Computed values

Cs₂Np₃O₁₄Se₂ [P-1] / r²SCAN+U / Se–O nearest-neighbor distance: 1.69 Å / Np–O nearest-neighbor distance: 1.77 Å / Cs–O nearest-neighbor distance: 3.02 Å
La-Rh-Pt-Ga compound LaRhPtGa₂ [P4/nmm] / r²SCAN / Rh–Ga nearest-neighbor distance: 2.49 Å / Pt–Ga nearest-neighbor distance: 2.51 Å / La–Rh nearest-neighbor distance: 3.27 Å
BiBaSe₂F [P4/nmm] / r²SCAN+rVV10 / Bi–Se nearest-neighbor distance: 2.61 Å / Ba–F nearest-neighbor distance: 2.63 Å
Ni-In-Bi compound Ni₆InBi [P4/mmm] / r²SCAN / Ni–In nearest-neighbor distance: 2.62 Å / closest Ni–Ni contact distance: 2.62 Å / Ni–Bi nearest-neighbor distance: 2.64 Å
Ni3SiS4 [C2] / r²SCAN / Si–S nearest-neighbor distance: 2.15 Å / Ni–S nearest-neighbor distance: 2.21 Å
Y-Pd-In compound Y₄Pd₁₂In [Im-3m] / r²SCAN / Pd–In nearest-neighbor distance: 2.55 Å / closest Pd–Pd contact distance: 2.72 Å / Y–Pd nearest-neighbor distance: 3.00 Å
C₁₇H₁₇I₂N₂P [P-1] / r²SCAN+rVV10 / C–H nearest-neighbor distance: 1.08 Å / C–N nearest-neighbor distance: 1.35 Å / closest C–C contact distance: 1.36 Å / C–P nearest-neighbor distance: 1.83 Å / C–I nearest-neighbor distance: 2.09 Å / H–I nearest-neighbor distance: 2.83 Å
rubidium neodymium holmium telluride (Rb₃Nd₂HoTe₆) [C2/m] / r²SCAN+rVV10 / Ho–Te nearest-neighbor distance: 3.09 Å / Nd–Te nearest-neighbor distance: 3.18 Å / Rb–Te nearest-neighbor distance: 3.60 Å
cesium cobalt sulfide (Cs₂Co₃S₄) [P6₃/mmc] / r²SCAN / Co–S nearest-neighbor distance: 2.20 Å / Cs–S nearest-neighbor distance: 3.49 Å
zinc neptunium iodide (Zn₂NpI₈) [C2/m] / r²SCAN+rVV10 / Zn–I nearest-neighbor distance: 2.50 Å / Np–I nearest-neighbor distance: 3.00 Å
barium cobalt chloride (BaCo₂Cl₆) [C2/c] / r²SCAN+U+rVV10 / Co–Cl nearest-neighbor distance: 2.22 Å / Ba–Cl nearest-neighbor distance: 3.05 Å
Fe₆OF₁₁ [Amm2] / r²SCAN+U / Fe–O nearest-neighbor distance: 1.93 Å / Fe–F nearest-neighbor distance: 1.98 Å
Mg2PtCu [Fm-3m] / r²SCAN / Mg–Cu nearest-neighbor distance: 2.71 Å / Mg–Pt nearest-neighbor distance: 2.71 Å
Ba-Pd-In compound BaPdIn₅ [P4/mmm] / r²SCAN / Pd–In nearest-neighbor distance: 2.85 Å / Ba–In nearest-neighbor distance: 3.43 Å
Ti-W compound TiW [P2₁/m] / r²SCAN / closest W–W contact distance: 2.68 Å / Ti–W nearest-neighbor distance: 2.69 Å
Co5AuS8 [F-43m] / r²SCAN / Co–S nearest-neighbor distance: 2.23 Å / Au–S nearest-neighbor distance: 2.36 Å